Simulation summary

CoPt₂Cu (space group No. 65) by r²SCAN -> unsigned on-site spin magnetic moment (Co, w/ SOC) 2.22 Bohr magnetons
CdInBr₂F (space group No. 11) by r2SCAN+rVV10 -> electron band mass 0.46 m_0
ordered Mg₀.₅Zn₂.₅Pd₂ (space group No. 123) by r²SCAN -> average QTAIM charge of Mg 1.54 e, average QTAIM charge of Pd -0.53 e, average QTAIM charge of Zn 0.12 e
K₃Bi₃PuS₈ (space group No. 166) by r2SCAN+rVV10 -> occupation n_5f per Pu atom 5.1, centroid of the occupied Pu 5f PDOS (E_VBM = 0) -1.02 eV, occupation n_3p per S atom 4.8, centroid of the occupied S 3p PDOS (E_VBM = 0) -1.82 eV
TlUCl₅ (space group No. 15) by r2SCAN+U -> occupation n_6s per Tl atom 2.0, centroid of the occupied Tl 6s PDOS (E_VBM = 0) -3.39 eV, occupation n_6p per Tl atom 0.6, occupation n_6d per U atom 2.1, occupation n_5f per U atom 2.8, centroid of the occupied U 5f PDOS (E_VBM = 0) -0.66 eV
Na2MoO3(SeO3) (space group P213) by r²SCAN -> average QTAIM charge of Na 0.90 e, average QTAIM charge of Mo 2.78 e, average QTAIM charge of Se 2.07 e, average QTAIM charge of O -1.11 e
Li3Ba2CdBi4 (space group P-4m2) by r2SCAN+rVV10 -> absorption cross section per unit volume of a small sphere in water from 400 to 700 nm 11 μm²/μm³, absorption cross section per unit volume of a small sphere in water from 700 to 1350 nm 11 μm²/μm³
BiAl₂BO₆ (space group No. 15) by r²SCAN -> valence-band hole effective mass at an angle of 8° to the reciprocal axis c* 1.6 m_0, hole effective mass along b 1.9 m_0, effective hole mass along a direction 8° from the a axis 8.1 m_0
Tl2CeBiS4 (space group P2/m) by r2SCAN+rVV10 -> occupation n_6s per Tl atom 1.9, centroid of the occupied Tl 6s PDOS (E_VBM = 0) -5.37 eV, occupation n_6p per Tl atom 0.9, occupation n_5d per Ce atom 1.7, occupation n_4f per Ce atom 1.2, centroid of the occupied Ce 4f PDOS (E_VBM = 0) -0.30 eV
Ca₂PtGaO₆ (space group No. 14) by r²SCAN -> modulus of rigidity (G) 75.5 GPa, modulus of elasticity 199 GPa, Poisson's ratio 0.32, ρ 6.52 g cm⁻³, bulk modulus −V(∂P/∂V) 180 GPa, universal elastic anisotropy index 0.14
CsFeScS₃ (space group No. 63) by HSE06 -> calculated bandgap 1.81 eV
YGeBi (space group No. 63) by r2SCAN+rVV10 -> mean Y Bader volume 17.1 Å3, mean Ge Bader volume 28.0 Å3, mean Bi Bader volume 30.8 Å3
Sc₂CS (space group No. 194) by r²SCAN -> mean Sc Bader volume 9.8 Å3, mean C Bader volume 18.2 Å3, mean S Bader volume 23.6 Å3
Zr₅Ir₆Zn (space group No. 71) by r²SCAN -> Drude plasma energy ħΩ_p 4.16 eV, vF,rms 4.45 ×10⁵ m/s, ρ0λ product 14.3 ×10⁻¹⁶ Ω m², minimum plasma frequency 3.05 eV, plasma frequency along the direction where it is highest 5.73 eV, ρλ product along the best axis 7.64 ×10⁻¹⁶ Ω m²
Y₇Pd₂S₂ (space group No. 44) by r²SCAN -> volume per atom 24.8 Å3/atom
Ag₂MnAsSe₄ (space group No. 82) by r2SCAN+rVV10 -> net magnetic moment μ 0.50 μB per atom
Au₂Al (space group No. 36) by r²SCAN -> unscreened intraband plasma energy 3.82 eV, minimum unscreened ħω_p over polarizations 3.50 eV, negative of the ratio of the real to the imaginary part of the permittivity at 633 nm 0.52, solar absorptivity of the opaque material 29 %, visible light transmittance of a 10 nm film 13 %, hyperbolic bandwidth 0.00 eV
ordered Mg₀.₅Cd₀.₅Se (space group No. 156) by r2SCAN+rVV10 shifted to the HSE06 gap -> ordinary index no at 589 nm (E ⊥ c) 2.43, index of refraction along c at a wavelength of 589 nm 2.42
V4InAlN2 (space group P-6m2) by r²SCAN -> DOS at EF 0.53 per eV per atom
Cr₂GeC (chromium germanium carbide) (space group No. 166) by r²SCAN -> occupation n_2p per C atom 3.3, normalized first moment of the occupied C 2p projected density of states about EF -4.65 eV
Cs₆MgCl₈ (space group No. 225) by r2SCAN+rVV10 -> calculated direct band gap 4.76 eV
Pd₅AgSb (space group No. 123) by r²SCAN (remark: metallic, and in good metals electrons carry most of the heat) -> B/G 3.57, longitudinal sound velocity 4.34 km s⁻¹, transverse acoustic velocity 1.96 km s⁻¹, average sound speed v_avg 2.21 km s⁻¹, Debye temperature θD 256 K, amorphous limit of the lattice thermal conductivity 0.69 W/m-K
GaCrF₄ (space group No. 15) by r2SCAN+U -> second-order elastic constant C44 53.2 GPa, second-order elastic constant C55 25.7 GPa, second-order elastic constant C66 28.1 GPa, second-order elastic constant C15 9.5 GPa, second-order elastic constant C25 -3.0 GPa, second-order elastic constant C35 -12.6 GPa
K2HBO2 (space group Cmc21) by r²SCAN -> occupation n_3p per K atom 6.0, centroid of the occupied K 3p PDOS (E_VBM = 0) -12.50 eV, occupation n_1s per H atom 1.1, centroid of the occupied H 1s PDOS (E_VBM = 0) -3.12 eV, occupation n_2p per B atom 1.4, centroid of the occupied B 2p PDOS (E_VBM = 0) -3.64 eV
V₂MnRh (space group No. 123) by r²SCAN -> optical dielectric constant (real part, 633 nm) -1.3, Im(ε) at 633 nm 24
La4AsTe2S (space group P2/m) by r2SCAN+rVV10 -> second-order elastic constant C11 115 GPa, second-order elastic constant C12 34.6 GPa, second-order elastic constant C13 53.1 GPa, second-order elastic constant C22 115 GPa, second-order elastic constant C23 52.7 GPa, second-order elastic constant C33 100 GPa
Sr₂Au₄ZnSn₃ (space group No. 115) by r²SCAN -> perceptual lightness L* 83, a* (CIELAB colour) -8, yellowness (b*) 9, colour coordinate C* (CIELAB) 12
ZrRhAu₂ (space group No. 129) by r²SCAN -> bulk modulus K 171 GPa
BaLaAlSe₄ (space group No. 11) by r2SCAN+rVV10 shifted to the HSE06 gap -> calculated absorption threshold measured from the band-gap energy 1.03 eV, photon energy at which the direct absorption coefficient reaches 10 μm⁻¹ 3.58 eV, α at 589 nm (direct transitions only) 0.00 per μm, η_max of an ideal 0.5 μm thick solar cell (direct transitions only) 4.1 %
Ti₂RhPd₅ (space group No. 55) by r²SCAN -> worst-axis resistivity scaling figure of merit ρ0 × λ 21.2 ×10⁻¹⁶ Ω m²
K₂CeSe₃ (space group No. 12) by r2SCAN+rVV10 -> centroid of the occupied Se 4p PDOS (E_VBM = 0) -0.89 eV
SrNb(BO₃)₂ (space group No. 2) by r²SCAN -> Nv at room temperature 3.9e+20 cm^-3